Computed values

When tetragonal Nb2LaKO6 (P4/mmm) is calculated with r2SCAN+SOC, the density of electronic states g(E) within roughly 0.2 eV on either side of the Fermi level is 0.287 states/eV per atom.
When 4H-Cu (P63/mmc) is calculated with PBE, the density of electronic states g(E) within roughly 0.2 eV on either side of the Fermi level is 0.312 states/eV per atom.
We ran PBE+D3 on orthorhombic AuInO (Cmme) and found that its density of electronic states g(E) within roughly 0.2 eV on either side of the Fermi level is 0.074 states/eV per atom.
When hexagonal VNbTaN3 (P-6) (under biaxial strain of -4.5% in the (0001) plane) is calculated with revTPSS (remark: doubtful: the k-mesh, or the interpolation on it, may be too coarse), the density of electronic states g(E) within roughly 0.2 eV on either side of the Fermi level is 0.189 states/eV per atom.